Calculated properties

Q: What does PBEsol on rescaled r2SCAN geometries give for S at a vacancy trap on the Si sublattice of Si2 W1 (I4/mmm) (remark: not checked against measurements)?
A: The log10 of the vacancies per host atom needed to trap half of the S (100 °C) is -94.3, the log10 of the vacancies per host atom needed to trap half of the S (400 °C) is -52.5 and the log10 of the vacancies per host atom needed to trap half of the S (800 °C) is -33.1.

Task: estimate the r²SCAN result for S trapped at a vacancy of Si in CoSi (P213) (remark: not checked against measurements; the small cell strains the interstitial, raising its energy).
Answer: log10 of the vacancies per host atom needed to trap half of the S (100 °C) -100.9, log10 of the vacancies per host atom needed to trap half of the S (400 °C) -56.0 and log10 of the vacancies per host atom needed to trap half of the S (800 °C) -35.2